Zn2AlO2N in Cmc21, orthorhombic; r²SCAN (remark: signs depend on the cell's orientation); piezoelectric constant e15: 0.42 C/m²; piezoelectric constant e24: 0.39 C/m²; piezoelectric constant e31: 0.75 C/m²; piezoelectric constant e32: 0.68 C/m²; piezoelectric constant e33: -0.86 C/m²